First-principles data

When Ba₂Pd₄In₃Ga in P4̄m2, #115 is calculated with r2SCAN, the density of states at the Fermi energy is 0.56 per eV per atom.

We ran r2SCAN on VNi12Zn3 in P4/mmm and found that its local magnetic moment on V is -0.27 Bohr magnetons.

We ran r2SCAN on PbPrO₂Cl in P2₁/m, #11 and found that its atomic volume is 22.4 Å³ per atom.

We ran r2SCAN on Sc₂RhSn₆ in Cmmm, #65 and found that its maximum ρλ over the transport axes is 24.8 ×10⁻¹⁶ Ω m².